Simulation summary

We ran DFT-LDA on SrYIn4 (space group I-4m2) and found that its volume is 27.7 Å³/atom.
We ran PET-MAD-S 1.6 (machine-learned potential) on ordered RuGe0.2Si0.8 (space group P4/mmm) and found that its elastic constant C44 is 105.9 GPa, its Poisson's ratio (Hill average) is 0.265, its longitudinal speed of sound in a polycrystal is 6.534 km/s, its transverse speed of sound in a polycrystal is 3.696 km/s and its elastic Debye temperature is 525.5 K.